First-principles data

Calculations on Se vacancy diffusion in B1 CaSe (ion charge: -2, path: the easiest) with HSE06 on a learned potential's paths yield an E_mig of 1.96 eV.

Calculations on diffusion of interstitial Ag in GaN (q = +1) with r2SCAN yield a migration barrier in the (0 0 1) plane of 0.31 eV and an activation barrier for 3D migration (upper bound) of 0.97 eV.

Calculations on Al migration by the interstitial mechanism in Ge (diamond-cubic, charge +1) with RPA+ on r2SCAN's orbitals (remark: r2SCAN's gap at that k-point is only 0.31 eV in one structure, and the RPA is unsure at small gaps) yield a migration barrier in all three dimensions of 1.02 eV.

With r2SCAN, we obtain for diffusion of interstitial Si in rutile SnO2 (space group P42/mnm) (q = +4) (remark: In r2SCAN a form with the displaced host atom further from the guest, or the host further rearranged, lies up to 0.2 eV below the lowest compact form) a migration barrier along [0 0 1] of 0.24 eV and an activation barrier for 3D migration (upper bound) of 2.68 eV.

With RPA+ on r2SCAN's orbitals, we obtain for diffusion of interstitial O in 4H-SiC (q = 0) (remark: this method missed its lab check) a migration barrier in the (0 0 1) plane of 2.88 eV.

With r2SCAN, we obtain for diffusion of interstitial Pt in diamond-cubic C (q = 0) a migration barrier in all three dimensions of 4.66 eV.

Calculations on diffusion of interstitial N in anatase TiO2 (q = +3) with RPA+ on HSE06's orbitals (remark: this method missed its lab check) yield a migration barrier in all three dimensions of 1.70 eV.

With HSE06, we obtain for diffusion of interstitial Ag in polar orthorhombic HfO2 (space group Pca21) (q = +1) a migration barrier along [0 0 1] of 1.27 eV.

With RPA+ on r2SCAN's orbitals, we obtain for diffusion of interstitial Ti in GaAs (q = +1, unpaired electrons: 3) a migration barrier in all three dimensions of 1.55 eV.

With HSE06 on a learned potential's paths, we obtain for diffusion of interstitial Pb in Pb2ZrTiO6 (space group I4mm) (ion charge: 2, path: the easiest) an E_mig of 0.02 eV.

Calculations on Na migration by the interstitial mechanism in ZrSiO4 (space group I41/amd) (zircon-type, charge +1) with r2SCAN yield a migration barrier along [0 0 1] of 0.17 eV and an activation barrier for 3D migration (upper bound) of 2.03 eV.

With RPA+ on HSE06's orbitals, we obtain for diffusion of interstitial Li in zinc blende BAs (q = +1) (remark: this method missed its lab check) a migration barrier in all three dimensions of 1.38 eV.

With HSE06 on a learned potential's paths, we obtain for N vacancy diffusion in B1 YN (ion charge: -3, path: the easiest) an E_mig of 2.54 eV.

Calculations on Ba migration by the interstitial mechanism in Ba2SrAl2P4 (space group C2/m) (charge: 2, path: the easiest) with HSE06 on a learned potential's paths yield an E_mig of 1.13 eV.

Calculations on diffusion of interstitial Pb in Pb3Ga3Ge2SbO14 (space group P321) (ion charge: 2, path: the easiest) with r2SCAN on a learned potential's paths yield an E_mig of 0.33 eV.

With r2SCAN, we obtain for La migration by the vacancy mechanism in Al2O3 (space group C2/m) (θ-phase, on Al's site, paired with a vacancy of Al, charge -3) (remark: The r2SCAN search in the smaller supercell gave a path whose top lies 0.3 eV above this path's highest saddle in that same cell) a migration barrier along [0 1 0] of 2.86 eV, an upper-bound migration energy Em parallel to the (1 0 0) plane of 3.47 eV and an activation barrier for 3D migration (upper bound) of 3.71 eV.

With HSE06, we obtain for diffusion of interstitial Fe in bixbyite Y2O3 (space group Ia-3) (q = 0, unpaired electrons: 2) an energy barrier for three-dimensional migration of 0.97 eV.

Calculations on diffusion of interstitial Al in bixbyite In2O3 (q = +3) with HSE06 (remark: this method missed its lab check) yield a migration barrier in all three dimensions of 1.75 eV.

Calculations on diffusion of interstitial C in hexagonal La2O3 (q = +4) with RPA+ on HSE06's orbitals (remark: The lowest form's or the saddle's largest moves, in the smaller cell and then in HSE06, add up to over 0.8 Å, so HSE06's value is less sure; In earlier runs, with structures that HSE06 relaxed itself, its barrier was 1.57 eV, so r2SCAN's may not suit this or the later methods; this method missed its lab check) yield a migration barrier in the (0 0 1) plane of 1.49 eV.

Calculations on diffusion of interstitial Be in GaSb (q = +2) with RPA+ on r2SCAN's orbitals (remark: r2SCAN's barrier changed by +0.40 eV from the smaller supercell to the larger, so it may not be converged in the cell's size) yield a migration barrier in all three dimensions of 0.36 eV.

With r2SCAN, we obtain for diffusion of O-site N via O vacancies in α-quartz SiO2 (q = -1) (remark: At the highest saddle the closed shell isn't the lowest electronic state; this method missed its lab check) a migration barrier along [0 0 1] of 4.83 eV.

Calculations on La migration by the interstitial mechanism in GeO2 (space group P42/mnm) (rutile, charge +3) with r2SCAN (remark: r2SCAN's barrier changed by -0.31 eV from the smaller supercell to the larger, so it may not be converged in the cell's size; In r2SCAN a form with the displaced host atom further from the guest, or the host further rearranged, lies up to 0.1 eV below the lowest compact form) yield an energy barrier for three-dimensional migration of 2.29 eV.

Calculations on diffusion of interstitial W in garnet Y3Al5O12 (space group Ia-3d) (q = +2, unpaired electrons: 2) with r2SCAN yield an energy barrier for three-dimensional migration of 1.15 eV.

Calculations on Sn vacancy diffusion in eta-AuSn4 (space group Ccce) (path: the easiest) with r2SCAN on a learned potential's paths yield an E_mig of 0.20 eV.

Calculations on K migration by the interstitial mechanism in CaF2 (space group Fm-3m) (fluorite-type, charge +1) with r2SCAN yield an energy barrier for three-dimensional migration of 2.21 eV.

With HSE06, we obtain for diffusion of interstitial W in rhombohedral LiTaO3 (space group R3c) (q = +6) (remark: In r2SCAN a form with the displaced host atom further from the guest, or the host further rearranged, lies up to 0.2 eV below the lowest compact form; In r2SCAN the search met a form with two or more host atoms on other elements' sites, 3.4 eV under the path's top; The lowest form's or the saddle's largest moves, in the smaller cell and then in HSE06, add up to over 0.8 Å, so HSE06's value is less sure) an energy barrier for three-dimensional migration of 4.48 eV.

Calculations on diffusion of interstitial F in MgO (q = +1) with RPA+ on r2SCAN's orbitals (remark: At the highest saddle the closed shell isn't the lowest electronic state; this method missed its lab check) yield a migration barrier in all three dimensions of 2.75 eV.

With HSE06, we obtain for diffusion of interstitial Ag in orthorhombic Si2N2O (space group Cmc21) (q = +1) a migration barrier along [0 0 1] of 0.64 eV.

Calculations on diffusion of interstitial Au in β-Si3N4 (space group P63/m) (q = +1) with r2SCAN yield a migration barrier along [0 0 1] of 0.21 eV.

Calculations on diffusion of interstitial Ge in β-Ga2O3 (q = +2) with RPA+ on r2SCAN's orbitals (remark: this method missed its lab check) yield a migration barrier along [0 1 0] of 0.83 eV.

With HSE06, we obtain for diffusion of interstitial F in zinc blende ZnS (q = -1) (remark: this method missed its lab check) a migration barrier in all three dimensions of 1.31 eV.

Calculations on Au migration by the interstitial mechanism in HfSiO4 (zircon-type, charge -1) with RPA+ on r2SCAN's orbitals (remark: this method missed its lab check) yield a migration barrier along [0 0 1] of 0.43 eV.